compound	space group	system	method	remark	result
Al3Te4	R-3m	-	r2SCAN+rVV10	-	theoretical monolayer energy gap 0.00 eV
full-Heusler Co2MnAl	-	dilute In impurity	DFT-r2SCAN	it replaces Al; with a chemical potential of -1.0 eV for the replaced atom	heat of solution ΔH_sol from the pure element 0.94 eV
HZO (HfZrO4)	No. 7	silicon substituting for hafnium adjacent to tungsten substituting for hafnium, atomically ordered alloy	DFT-HSE06	some electrons of Si_Hf–W_Hf(-3) may be the host's own; some electrons of Si_Hf–W_Hf(-6) may be the host's own; Si_Hf–W_Hf(-6) may not be converged; the host may rearrange around Si_Hf–W_Hf(-6)	ε(3-/6-) − Ev 5.33 eV; Ec − ε(3-/6-) 0.26 eV
CoPd	No. 63	dilute Cu impurity	DFT-r2SCAN	it replaces Co; with a chemical potential of 0.0 eV for the replaced atom	heat of solution ΔH_sol from the pure element 0.03 eV
Sr2V3O8	No. 12	(110) facet, terminated by O over O and SrV, from the bulk band edges	DFT-HSE06	-	ionization energy 5.51 eV
gallium nitride (GaN)	-	oxygen substituting for nitrogen adjacent to a nitrogen vacancy	DFT-r2SCAN	-	Eb (O_{N}^+ + V_{N}^3+ → (O_{N}-V_{N})^4+, energy released on pairing) -1.21 eV; Eb (O_{N}^+ + V_{N}^+ → (O_{N}-V_{N})^2+, energy released on pairing) -0.39 eV; Eb (O_{N}^+ + V_{N}^0 → (O_{N}-V_{N})^+, energy released on pairing) 0.21 eV; Eb (O_{N}^+ + V_{N}^- → (O_{N}-V_{N})^0, energy released on pairing) 0.86 eV
Y2Be2GeO7	No. 113	(101) facet, terminated by Y over O, from the bulk band edges	DFT-r2SCAN	-	ionization energy 6.78 eV
LaAgIn5	No. 123	(112) facet, terminated by 2 In over LaAgIn	DFT-r2SCAN	-	outward relaxation of surface In atoms relative to the slab center 0.06 angstrom